When substitutional iridium (Ir_{C}) in C (space group No. 227) (in the q = -1 charge state) is calculated with HSE (remark: from a small supercell, whose images affect the defect strongly; the force constants are rough), the smallest eigenvalue of the on-site force-constant matrix of Ir is 55.6 eV/Å², the Ir self-force constant in the principal direction of intermediate stiffness is 55.6 eV/Å² and the on-site spring constant k_max of iridium in the direction of greatest stiffness is 67.5 eV/Å².